Relaxed structures from a DFT study of these cases:
- an N vacancy with added H and F near the interface of Al2O3 on GaN(0001)
- an N vacancy near the interface of Al2O3 on GaN(0001)

They can include metastable forms and reference structures, such as a clean host or a free molecule. Learned potentials proposed many of the starting structures, and made any amorphous part.

A periodic cell (Al52FGa75H5N74O79, charge +1), relaxed in HSE06:
286
Lattice="11.4785 0 0 -0.4415 11.47 0 -0.3313 -0.3754 23.6772" pbc="T T T"
N 7.855 5.495 0.045
N 0.792 10.085 0.048
N 8.735 2.453 0.121
N 2.524 4.002 0.076
N 10.95 4.78 0.126
N 6.535 0.167 0.242
N 0.332 1.681 0.193
N 4.745 6.265 0.175
N 6.958 8.553 0.159
N 3.901 9.361 0.193
N 1.68 7.059 0.262
N 10.041 7.832 0.3
N 9.152 10.888 0.289
Ga 5.157 1.48 0.673
Ga 2.154 2.19 0.694
Ga 7.351 3.736 0.675
Ga 4.31 4.466 0.744
Ga 2.543 10.624 0.745
Ga 10.472 3.002 0.766
Ga 1.221 5.238 0.797
Ga 9.571 6.001 0.796
Ga 6.553 6.749 0.773
Ga 3.477 7.57 0.821
Ga 0.338 8.353 0.837
Ga 5.664 9.824 0.832
Ga 10.962 11.333 0.802
Ga 8.295 0.726 0.856
Ga 8.679 9.084 0.887
N 5.181 1.436 2.668
N 2.108 2.188 2.666
N 10.495 2.959 2.717
N 7.392 3.724 2.679
N 4.308 4.485 2.708
N 1.222 5.253 2.744
N 9.602 6.012 2.748
N 6.527 6.783 2.737
N 2.538 10.614 2.713
N 10.949 11.365 2.745
N 8.283 0.683 2.784
N 3.433 7.556 2.762
N 0.349 8.324 2.775
N 8.716 9.086 2.812
N 5.643 9.847 2.772
Ga 3.429 0.927 3.337
Ga 5.637 3.209 3.328
Ga 2.552 3.96 3.335
Ga 6.503 0.178 3.368
Ga 0.35 1.689 3.351
Ga 8.719 2.476 3.365
Ga 10.925 4.739 3.362
Ga 7.834 5.494 3.359
Ga 4.761 6.266 3.351
Ga 1.668 7.036 3.384
Ga 10.049 7.796 3.382
Ga 6.953 8.562 3.409
Ga 3.865 9.351 3.371
Ga 0.792 10.107 3.398
Ga 9.175 10.876 3.4
N 6.511 0.17 5.322
N 3.422 0.918 5.303
N 0.343 1.678 5.314
N 8.727 2.455 5.325
N 5.639 3.215 5.295
N 2.55 3.952 5.291
N 10.912 4.729 5.314
N 7.841 5.51 5.318
N 4.757 6.279 5.313
N 1.657 7.023 5.346
N 10.053 7.798 5.338
N 3.863 9.344 5.332
N 0.781 10.095 5.348
N 6.963 8.577 5.359
N 9.18 10.867 5.354
Ga 5.182 1.439 5.943
Ga 7.401 3.729 5.947
Ga 4.312 4.489 5.914
Ga 1.208 5.204 5.898
Ga 3.434 7.554 5.93
Ga 8.282 0.668 5.957
Ga 2.101 2.18 5.958
Ga 10.496 2.942 5.958
Ga 9.603 6.017 5.958
Ga 6.526 6.785 5.954
Ga 0.329 8.314 5.959
Ga 8.742 9.08 5.982
Ga 5.632 9.86 5.959
Ga 2.541 10.616 5.973
Ga 10.944 11.374 5.99
N 1.188 5.163 7.843
N 8.287 0.654 7.915
N 5.169 1.447 7.896
N 2.093 2.175 7.926
N 10.503 2.922 7.923
N 7.409 3.737 7.903
N 4.308 4.512 7.869
N 9.604 6.024 7.921
N 6.53 6.807 7.91
N 3.409 7.554 7.913
N 0.345 8.291 7.937
N 8.77 9.074 7.945
N 5.627 9.869 7.914
N 2.528 10.613 7.932
N -0.074 -0.117 7.955
Ga 1.64 6.952 8.345
Ga 6.506 0.2 8.547
Ga 8.724 2.439 8.529
Ga 5.63 3.233 8.497
Ga 2.568 3.954 8.5
Ga 10.881 4.717 8.531
Ga 4.761 6.293 8.497
Ga 6.976 8.61 8.521
Ga 3.859 9.357 8.535
Ga 3.421 0.92 8.577
Ga 0.343 1.656 8.612
Ga 7.841 5.524 8.557
Ga 10.075 7.78 8.612
Ga 0.791 10.063 8.616
Ga 9.19 10.871 8.579
H 1.435 6.485 9.964
N 5.622 3.282 10.425
N 4.769 6.346 10.438
N 6.492 0.285 10.499
N 3.398 0.941 10.538
N 8.727 2.46 10.466
N 2.601 3.985 10.476
N 10.83 4.723 10.514
N 7.826 5.542 10.528
N 6.989 8.674 10.462
N 3.883 9.439 10.481
N 9.218 10.892 10.533
N 0.341 1.655 10.619
N 10.114 7.765 10.591
N 0.805 10.047 10.59
Ga 1.158 5.111 10.942
Ga 7.387 3.724 11.049
Ga 10.448 2.92 11.143
Ga 4.369 4.568 11.087
Ga 6.553 6.871 11.104
Ga 8.757 9.127 11.123
Ga 5.675 9.979 11.075
Ga 8.281 0.692 11.172
Ga 5.143 1.549 11.166
Ga 2.123 2.22 11.197
Ga 3.755 7.733 11.22
Ga 2.543 10.645 11.228
Ga -0.078 -0.15 11.297
Ga 9.544 6.02 11.302
Ga 0.177 8.482 11.514
F 1.897 7.535 11.591
H 8.33 0.642 12.711
O 1.042 5.101 12.773
O 4.774 1.976 12.93
O 7.314 3.375 12.868
O 4.789 4.8 12.919
O 6.661 7.397 12.864
O 9.092 8.993 12.948
O 5.38 10.019 12.891
O 1.843 2.525 13.018
O 4.056 7.556 12.978
O 10.387 3.027 13.071
O -0.213 10.671 13.079
O 2.58 10.826 13.112
O 9.081 6.139 13.161
O 0.126 7.892 13.307
Al 8.205 7.68 13.711
Al 5.607 3.317 13.752
Al 0.5 3.635 13.784
Al 8.715 2.92 13.894
Al 5.404 8.42 13.873
Al 4.108 6.086 13.957
Al 0.85 6.406 13.951
Al 4.193 10.89 13.955
Al 10.556 9.234 14.175
Al 1.145 11.148 14.344
Al 2.848 2.424 14.507
O 2.469 6.215 14.712
O 8.648 1.343 14.751
O -0.255 5.229 14.827
O 7 8.629 14.89
O 5.52 0.514 15.007
O 4.13 3.609 14.999
Al 9.362 5.74 14.958
O 4.328 9.445 15.007
O 5.126 6.846 15.14
O 9.611 7.649 15.14
O 0.409 0.808 15.152
O 3.029 0.771 15.216
O 6.664 2.995 15.222
O 8.975 4.031 15.187
O 1.368 3.162 15.33
O 0.7 9.652 15.276
O 9.444 10.286 15.258
Al 10.145 0.547 15.382
Al 7.02 1.189 15.596
O 7.562 5.959 15.711
Al 7.974 9.656 15.984
Al 6.532 7.331 16.188
Al 7.463 4.234 16.302
Al 4.493 0.866 16.507
Al 2.479 6.53 16.466
Al 0.647 2.017 16.633
Al -0.091 5.119 16.638
O 7.241 11.108 16.561
Al 4.343 3.975 16.734
Al 4.107 9.19 16.693
O 10.341 1.525 16.822
O 0.778 6.612 16.782
O 2.635 8.243 16.828
Al 0.976 9.027 16.901
O 9.783 5.829 16.958
Al 9.604 7.605 17.072
O 7.968 8.295 17.128
O 6.15 1.458 17.206
O 3.812 2.384 17.293
O 5.92 4.523 17.381
O 3.214 5.23 17.398
O 5.35 8.085 17.39
O 0.092 3.619 17.511
O 10.754 8.897 17.455
O 3.984 10.784 17.476
O 8.514 3.837 17.776
Al 9.533 2.459 18.038
Al 7.13 0.374 18.083
O 1.508 1.4 18.112
O 1.539 9.833 18.476
Al 9.07 5.353 18.715
O 8.496 1.177 18.751
Al 3.313 2.331 18.99
O 9.683 7.191 19.005
Al 5.065 7.69 19.096
Al 10.288 9.344 19.127
Al 1.541 -0.02 19.193
Al 5.889 4.643 19.212
O 5.908 10.8 19.262
O -0.628 11.049 19.308
Al 0.322 3.478 19.38
O 2.15 3.684 19.373
Al 2.919 5.335 19.378
O 4.639 6.017 19.416
O 1.649 6.65 19.438
O 3.735 8.823 19.438
O 8.691 10.13 19.385
Al 4.09 10.661 19.379
O 10.557 2.218 19.485
O 10.71 4.959 19.465
O 3.385 0.606 19.603
Al 9.863 0.518 19.693
O 4.816 3.271 19.681
O 7.535 5.201 19.715
Al 1.929 8.452 19.664
Al -0.214 6.67 19.838
Al 7.117 9.695 19.882
O 6.494 8.107 19.961
O 0.095 8.503 20.092
O 1.579 -0.289 21.137
O 0.534 3.623 21.311
O 3.037 5.152 21.306
O 3.968 10.624 21.331
O 9.322 0.64 21.42
O 6.732 2.095 21.353
O 5.799 4.778 21.535
O 2.028 8.644 21.479
O 3.403 2.285 21.552
Al 5.239 2.943 21.564
O 8.958 3.857 21.593
O 10.772 6.319 21.57
Al 3.154 0.456 21.682
Al 7.598 5.131 21.659
O 8.015 6.922 21.738
O 4.822 7.644 21.747
O 7.24 9.763 21.65
O 10.027 9.267 21.758
Al 0.472 9.594 21.78
Al 8.34 2.138 21.914
Al 2.235 3.647 21.857
Al 10.605 4.516 21.917
Al 6.628 8.073 21.899
Al 4.473 5.899 21.991
Al 3.654 9.004 22.013
Al 8.764 10.483 22.147
Al 9.621 7.53 22.153
H 6.242 -0.242 22.901
H -0.023 1.282 22.852
H 1.346 6.714 22.921
N 3.089 0.508 23.655
N 5.257 2.862 23.656

A periodic cell (Al52FGa75H5N74O79, net moment 1 μB), relaxed in HSE06:
286
Lattice="11.4785 0 0 -0.4415 11.47 0 -0.3313 -0.3754 23.6772" pbc="T T T"
N 7.854 5.492 0.041
N 0.791 10.083 0.04
N 8.734 2.453 0.114
N 2.523 4 0.061
N 10.949 4.779 0.121
N 6.533 0.167 0.235
N 0.33 1.683 0.185
N 4.745 6.263 0.174
N 6.957 8.552 0.156
N 3.903 9.359 0.188
N 1.679 7.058 0.254
N 10.038 7.832 0.292
N 9.15 10.891 0.277
Ga 5.153 1.479 0.667
Ga 2.153 2.19 0.685
Ga 7.348 3.735 0.672
Ga 4.306 4.463 0.739
Ga 2.542 10.622 0.737
Ga 8.293 0.727 0.848
Ga 10.469 3.002 0.763
Ga 1.222 5.236 0.787
Ga 9.569 6.001 0.792
Ga 6.552 6.748 0.772
Ga 3.476 7.569 0.816
Ga 0.336 8.352 0.829
Ga 5.663 9.824 0.828
Ga 10.961 11.333 0.792
Ga 8.679 9.086 0.879
N 5.177 1.44 2.661
N 2.103 2.193 2.657
N 10.489 2.964 2.712
N 7.386 3.728 2.674
N 4.302 4.487 2.702
N 1.219 5.255 2.733
N 9.598 6.015 2.742
N 6.522 6.786 2.732
N 2.534 10.617 2.703
N 10.943 11.37 2.734
N 8.277 0.688 2.775
N 3.429 7.558 2.753
N 0.343 8.327 2.764
N 8.711 9.091 2.802
N 5.64 9.851 2.764
Ga 3.424 0.932 3.331
Ga 0.344 1.694 3.345
Ga 5.631 3.213 3.327
Ga 2.546 3.965 3.335
Ga 6.497 0.182 3.365
Ga 8.713 2.481 3.365
Ga 10.923 4.744 3.361
Ga 7.83 5.497 3.359
Ga 4.755 6.268 3.35
Ga 1.663 7.039 3.378
Ga 10.044 7.801 3.378
Ga 6.948 8.566 3.406
Ga 3.861 9.353 3.366
Ga 0.787 10.11 3.389
Ga 9.168 10.881 3.393
N 6.502 0.177 5.316
N 3.415 0.927 5.292
N 0.333 1.69 5.303
N 8.718 2.465 5.322
N 5.631 3.223 5.29
N 2.542 3.962 5.289
N 10.909 4.739 5.308
N 7.833 5.516 5.314
N 4.749 6.285 5.307
N 1.649 7.03 5.329
N 10.043 7.805 5.328
N 3.856 9.347 5.319
N 0.771 10.104 5.332
N 9.167 10.876 5.341
N 6.953 8.585 5.351
Ga 5.174 1.448 5.941
Ga 4.303 4.497 5.921
Ga 1.203 5.22 5.909
Ga 3.421 7.558 5.932
Ga 11.373 -0.087 5.977
Ga 8.272 0.676 5.96
Ga 2.092 2.188 5.956
Ga 10.488 2.956 5.96
Ga 7.391 3.738 5.952
Ga 9.596 6.024 5.958
Ga 6.516 6.794 5.957
Ga 0.323 8.32 5.956
Ga 8.732 9.089 5.978
Ga 5.622 9.866 5.961
Ga 2.534 10.621 5.96
N 1.184 5.182 7.848
N -0.098 -0.1 7.928
N 8.271 0.668 7.915
N 5.161 1.461 7.889
N 2.081 2.18 7.919
N 10.49 2.944 7.92
N 7.393 3.75 7.905
N 4.297 4.521 7.872
N 9.596 6.03 7.912
N 6.521 6.82 7.906
N 3.397 7.56 7.896
N 0.333 8.309 7.912
N 8.753 9.09 7.931
N 5.612 9.88 7.912
N 2.524 10.619 7.906
Ga 1.627 6.975 8.399
Ga 8.713 2.455 8.531
Ga 5.614 3.243 8.511
Ga 2.552 3.963 8.506
Ga 10.886 4.738 8.545
Ga 4.749 6.309 8.508
Ga 6.966 8.624 8.528
Ga 3.841 9.353 8.533
Ga 6.489 0.21 8.555
Ga 3.414 0.919 8.562
Ga 0.321 1.665 8.603
Ga 7.832 5.539 8.562
Ga 10.064 7.794 8.602
Ga 0.776 10.087 8.588
Ga 9.176 10.882 8.581
H 1.419 6.662 9.998
N 5.603 3.288 10.444
N 4.761 6.369 10.438
N 6.462 0.294 10.505
N 3.402 0.921 10.515
N 8.711 2.476 10.466
N 2.596 3.953 10.473
N 10.845 4.753 10.521
N 7.815 5.559 10.53
N 6.982 8.696 10.463
N 3.849 9.409 10.476
N 0.779 10.113 10.532
N 9.193 10.907 10.534
N 0.308 1.663 10.597
N 10.103 7.785 10.556
Ga 1.181 5.059 11.049
Ga 2.105 2.176 11.138
Ga 10.433 2.935 11.145
Ga 7.374 3.744 11.05
Ga 4.349 4.596 11.093
Ga 6.528 6.898 11.099
Ga 8.778 9.126 11.118
Ga 5.641 9.975 11.082
Ga 8.258 0.7 11.175
Ga 5.11 1.558 11.178
Ga 3.614 7.695 11.235
Ga 2.515 10.622 11.207
Ga -0.095 -0.166 11.298
Ga 9.547 6.057 11.288
Ga 0.37 8.351 11.356
F 2.366 6.358 11.954
H 8.286 0.661 12.714
O 7.29 3.36 12.865
O 0.849 4.799 12.852
O 4.786 4.836 12.931
O 6.657 7.419 12.861
O 9.098 8.973 12.942
O 5.382 10.102 12.897
O 4.673 2.026 12.964
O 1.848 2.297 12.98
O 4.083 7.686 12.983
O 10.355 2.871 13.089
O -0.218 10.658 13.077
O 2.568 10.796 13.085
O 9.076 6.131 13.151
O 0.178 7.78 13.226
Al 8.204 7.671 13.704
Al 0.523 3.32 13.763
Al 5.607 3.349 13.766
Al 8.684 2.895 13.916
Al 4.088 6.176 13.899
Al 0.851 6.257 13.867
Al 5.427 8.504 13.853
Al 4.151 10.937 13.984
Al 10.591 9.174 14.115
Al 1.14 11.081 14.316
Al 2.99 2.314 14.377
O 2.459 6.17 14.686
O 8.668 1.322 14.778
O -0.265 5.328 14.938
Al 9.402 5.744 14.937
O 7.003 8.637 14.885
O 5.562 0.544 14.996
O 4.173 3.547 15.002
O 4.366 9.492 15.02
O 5.096 6.854 15.147
O 9.598 7.649 15.133
O 3.123 0.672 15.169
O 0.453 0.761 15.17
O 6.713 2.994 15.211
O 8.986 4.043 15.173
O 0.698 9.566 15.243
O 9.465 10.272 15.242
O 1.461 3.058 15.276
Al 10.183 0.527 15.38
Al 7.052 1.187 15.606
O 7.566 5.969 15.717
Al 7.993 9.658 15.964
Al 6.517 7.334 16.167
Al 7.48 4.245 16.293
Al 2.513 6.531 16.425
Al 4.535 0.86 16.507
Al 0.706 2.031 16.618
O 7.252 11.094 16.567
Al 4.332 3.957 16.718
Al -0.075 5.219 16.696
Al 4.133 9.2 16.691
O 10.386 1.573 16.789
O 2.692 8.233 16.793
O 0.813 6.728 16.861
Al 0.961 8.872 16.865
O 9.774 5.86 17.021
Al 9.575 7.626 17.058
O 7.955 8.312 17.129
O 6.18 1.462 17.215
O 3.826 2.361 17.294
O 5.916 4.507 17.366
O 3.2 5.216 17.384
O 5.367 8.09 17.395
O 0.192 3.678 17.488
O 10.732 8.896 17.45
O 4.02 10.787 17.492
O 8.525 3.841 17.773
Al 9.533 2.453 18.015
Al 7.145 0.358 18.083
O 1.536 1.396 18.117
O 1.539 9.781 18.445
O 8.521 1.164 18.731
Al 9.07 5.367 18.723
Al 3.306 2.307 18.98
O 9.678 7.224 19.059
Al 5.073 7.682 19.088
Al 10.288 9.321 19.125
Al 1.555 -0.061 19.157
Al 5.889 4.629 19.189
O 5.927 10.799 19.277
O -0.616 11.038 19.288
Al 0.337 3.491 19.355
O 2.167 3.674 19.391
Al 2.925 5.33 19.369
O 4.644 6.007 19.401
O 3.749 8.818 19.448
O 8.703 10.132 19.402
Al 4.112 10.653 19.384
O 10.575 2.226 19.451
O 10.717 4.969 19.458
O 1.656 6.64 19.463
O 3.394 0.583 19.604
Al 9.887 0.518 19.681
O 4.822 3.26 19.678
O 7.53 5.196 19.711
Al 1.939 8.444 19.66
Al -0.21 6.677 19.851
Al 7.13 9.681 19.878
O 6.498 8.097 19.963
O 0.108 8.506 20.105
O 1.586 -0.308 21.123
O 6.736 2.091 21.348
O 0.533 3.622 21.301
O 3.047 5.146 21.304
O 3.983 10.619 21.337
O 9.336 0.647 21.409
O 3.407 2.274 21.546
O 5.799 4.771 21.539
O 2.039 8.634 21.48
Al 5.24 2.938 21.552
O 8.96 3.855 21.585
O 10.777 6.314 21.578
O 7.245 9.757 21.648
Al 3.156 0.446 21.668
Al 7.594 5.126 21.654
O 8.014 6.914 21.738
O 4.828 7.635 21.748
Al 2.238 3.64 21.837
O 10.027 9.263 21.757
Al 0.478 9.583 21.768
Al 8.344 2.137 21.909
Al 10.607 4.512 21.913
Al 6.629 8.068 21.898
Al 4.476 5.892 21.993
Al 3.663 8.997 22.008
Al 9.619 7.527 22.144
Al 8.768 10.483 22.132
H -0.028 1.287 22.844
H 6.237 -0.243 22.894
H 1.347 6.714 22.913
N 3.087 0.505 23.647
N 5.256 2.859 23.65

A periodic cell (Al52FGa75H5N74O79, net moment 1 μB), relaxed in HSE06:
286
Lattice="11.4785 0 0 -0.4415 11.47 0 -0.3313 -0.3754 23.6772" pbc="T T T"
N 7.86 5.492 0.044
N 0.792 10.084 0.04
N 8.74 2.456 0.119
N 2.524 4 0.064
N 10.953 4.779 0.126
N 6.537 0.172 0.235
N 0.334 1.685 0.195
N 4.748 6.263 0.178
N 6.962 8.554 0.154
N 3.905 9.362 0.189
N 1.682 7.059 0.256
N 10.04 7.831 0.295
N 9.154 10.892 0.278
Ga 5.155 1.48 0.67
Ga 2.156 2.193 0.694
Ga 7.35 3.735 0.675
Ga 4.307 4.462 0.741
Ga 2.543 10.626 0.735
Ga 10.474 3.005 0.774
Ga 1.226 5.237 0.793
Ga 9.575 6 0.798
Ga 6.558 6.749 0.769
Ga 3.479 7.572 0.816
Ga 0.339 8.353 0.83
Ga 5.668 9.828 0.823
Ga 10.964 11.335 0.795
Ga 8.298 0.729 0.851
Ga 8.683 9.087 0.88
N 5.178 1.44 2.664
N 2.106 2.2 2.669
N 10.496 2.969 2.725
N 7.389 3.726 2.676
N 4.301 4.483 2.704
N 1.224 5.258 2.738
N 9.607 6.011 2.749
N 6.532 6.786 2.727
N 2.533 10.624 2.699
N 10.947 11.373 2.738
N 8.283 0.691 2.778
N 3.435 7.562 2.754
N 0.347 8.328 2.766
N 8.717 9.092 2.803
N 5.648 9.856 2.757
Ga 3.424 0.935 3.339
Ga 5.633 3.212 3.33
Ga 4.765 6.264 3.337
Ga 6.503 0.185 3.364
Ga 0.348 1.694 3.358
Ga 8.719 2.483 3.37
Ga 2.545 3.971 3.353
Ga 10.937 4.747 3.379
Ga 7.836 5.494 3.357
Ga 1.668 7.04 3.38
Ga 10.049 7.8 3.38
Ga 6.951 8.567 3.399
Ga 3.866 9.364 3.352
Ga 0.79 10.111 3.391
Ga 9.173 10.883 3.396
N 6.509 0.183 5.315
N 3.411 0.931 5.302
N 0.337 1.685 5.319
N 8.727 2.466 5.328
N 5.631 3.22 5.293
N 2.533 3.976 5.315
N 10.934 4.742 5.334
N 7.841 5.508 5.31
N 4.766 6.273 5.286
N 1.661 7.039 5.33
N 10.046 7.801 5.33
N 6.955 8.584 5.343
N 3.863 9.37 5.297
N 0.773 10.102 5.334
N 9.174 10.877 5.344
Ga 5.173 1.444 5.944
Ga 4.305 4.496 5.923
Ga 6.527 6.79 5.944
Ga 3.454 7.57 5.883
Ga 11.379 -0.094 5.991
Ga 8.278 0.677 5.962
Ga 2.092 2.195 5.974
Ga 10.496 2.956 5.973
Ga 7.391 3.732 5.954
Ga 1.216 5.251 5.963
Ga 9.6 6.016 5.958
Ga 0.327 8.318 5.958
Ga 8.732 9.088 5.97
Ga 5.626 9.871 5.952
Ga 2.532 10.621 5.965
N 3.48 7.584 7.806
N -0.09 -0.117 7.949
N 8.277 0.663 7.916
N 5.151 1.45 7.892
N 2.077 2.196 7.94
N 10.501 2.945 7.933
N 7.387 3.733 7.908
N 4.292 4.513 7.874
N 1.204 5.261 7.944
N 9.592 6.007 7.908
N 6.541 6.811 7.891
N 0.325 8.296 7.912
N 8.747 9.086 7.919
N 5.621 9.889 7.902
N 2.51 10.61 7.918
Ga 1.722 7.07 8.414
Ga 8.717 2.447 8.535
Ga 5.604 3.23 8.512
Ga 2.546 3.982 8.543
Ga 4.769 6.303 8.474
Ga 6.96 8.618 8.515
Ga 3.856 9.355 8.517
Ga 6.491 0.21 8.554
Ga 3.403 0.913 8.57
Ga 0.322 1.652 8.615
Ga 10.89 4.742 8.57
Ga 7.83 5.52 8.559
Ga 10.041 7.775 8.574
Ga 0.769 10.05 8.617
Ga 9.175 10.87 8.583
H 2.037 7.273 9.984
N 5.571 3.255 10.446
N 4.797 6.316 10.405
N 6.443 0.278 10.504
N 3.364 0.892 10.526
N 8.693 2.441 10.47
N 2.542 3.989 10.508
N 10.804 4.697 10.54
N 7.786 5.513 10.524
N 9.952 7.738 10.519
N 6.937 8.684 10.45
N 3.831 9.386 10.468
N 9.185 10.882 10.534
N 0.302 1.599 10.607
N 0.766 9.928 10.586
Ga 7.348 3.704 11.045
Ga 2.081 2.177 11.143
Ga 4.328 4.573 11.096
Ga 1.108 5.113 11.118
Ga 6.534 6.874 11.094
Ga 3.664 7.635 11.147
Ga 8.714 9.117 11.112
Ga 5.609 9.962 11.076
Ga 8.242 0.67 11.18
Ga 5.082 1.53 11.184
Ga 10.42 2.875 11.155
Ga 2.489 10.576 11.221
Ga 9.5 5.997 11.284
Ga 0.196 8.143 11.313
Ga -0.532 11.224 11.309
F 2.353 6.424 11.975
H 8.268 0.621 12.718
O 6.679 7.42 12.847
O 7.281 3.349 12.866
O 0.877 4.782 12.909
O 4.771 4.835 12.929
O 4.108 7.689 12.922
O 9.113 8.974 12.928
O 5.382 10.108 12.894
O 4.653 2.025 12.969
O 1.84 2.267 12.988
O 10.353 2.856 13.1
O -0.227 10.684 13.103
O 2.564 10.78 13.091
O 9.078 6.127 13.154
O 0.188 7.798 13.219
Al 8.218 7.676 13.699
Al 0.526 3.285 13.773
Al 5.6 3.349 13.768
Al 5.432 8.5 13.836
Al 8.676 2.896 13.925
Al 4.079 6.199 13.874
Al 0.849 6.267 13.881
Al 4.149 10.93 13.985
Al 10.596 9.193 14.113
Al 1.143 11.088 14.329
Al 3 2.306 14.371
O 2.462 6.202 14.69
O 8.665 1.321 14.778
Al 9.398 5.748 14.942
O 7.009 8.643 14.872
O 5.56 0.542 14.995
O 4.175 3.539 15.005
O -0.273 5.364 14.958
O 4.364 9.483 15.012
O 5.106 6.875 15.109
O 9.594 7.656 15.131
O 3.123 0.664 15.169
O 0.455 0.764 15.189
O 6.716 2.994 15.209
O 8.987 4.046 15.177
O 0.697 9.568 15.249
O 9.464 10.278 15.241
O 1.468 3.054 15.283
Al 10.183 0.533 15.384
Al 7.049 1.185 15.606
O 7.562 5.97 15.718
Al 7.991 9.663 15.958
Al 6.515 7.341 16.152
Al 7.477 4.247 16.296
Al 2.508 6.538 16.433
Al 4.534 0.859 16.508
Al 0.706 2.037 16.627
O 7.248 11.096 16.567
Al 4.326 3.955 16.72
Al -0.083 5.233 16.711
Al 4.134 9.2 16.684
O 10.381 1.584 16.791
O 2.691 8.238 16.799
O 0.812 6.738 16.881
Al 0.959 8.876 16.873
O 9.765 5.871 17.032
Al 9.57 7.637 17.057
O 7.949 8.319 17.124
O 6.178 1.464 17.213
O 3.823 2.358 17.298
O 5.912 4.505 17.366
O 3.199 5.219 17.383
O 5.363 8.082 17.386
O 0.194 3.686 17.49
O 10.727 8.903 17.454
O 4.022 10.785 17.489
O 8.522 3.846 17.777
Al 9.526 2.458 18.02
Al 7.143 0.36 18.083
O 1.531 1.403 18.129
O 1.54 9.785 18.45
O 8.517 1.167 18.734
Al 9.066 5.375 18.729
Al 3.305 2.308 18.985
O 9.677 7.236 19.07
Al 5.074 7.682 19.083
Al 10.283 9.318 19.133
Al 1.553 -0.059 19.164
Al 5.889 4.629 19.188
O 5.925 10.801 19.276
O -0.618 11.037 19.296
Al 0.336 3.494 19.357
O 2.168 3.678 19.394
Al 2.926 5.332 19.374
O 4.645 6.008 19.401
O 3.752 8.817 19.448
O 8.7 10.137 19.403
Al 4.11 10.653 19.383
O 10.571 2.231 19.453
O 10.718 4.976 19.456
O 1.659 6.642 19.47
O 3.395 0.583 19.605
Al 9.885 0.52 19.683
O 4.825 3.26 19.681
O 7.528 5.199 19.714
Al 1.942 8.446 19.663
Al -0.208 6.681 19.856
Al 7.127 9.684 19.88
O 6.498 8.099 19.96
O 0.112 8.509 20.11
O 1.587 -0.305 21.127
O 0.534 3.624 21.303
O 3.049 5.147 21.307
O 3.984 10.621 21.338
O 9.337 0.648 21.412
O 6.74 2.094 21.354
O 3.408 2.276 21.546
O 5.801 4.772 21.544
O 2.042 8.637 21.483
Al 5.243 2.94 21.555
O 8.963 3.858 21.587
O 10.779 6.314 21.582
O 7.244 9.759 21.649
Al 3.158 0.447 21.671
Al 7.596 5.126 21.658
O 8.015 6.914 21.738
Al 2.239 3.642 21.839
O 4.83 7.635 21.75
O 10.027 9.263 21.757
Al 0.48 9.584 21.77
Al 8.349 2.14 21.913
Al 10.61 4.513 21.919
Al 6.631 8.068 21.896
Al 4.478 5.893 21.997
Al 3.666 8.999 22.009
Al 9.62 7.527 22.146
Al 8.769 10.484 22.133
H 6.242 -0.234 22.893
H -0.024 1.292 22.853
H 1.349 6.713 22.915
N 3.088 0.51 23.649
N 5.258 2.86 23.652
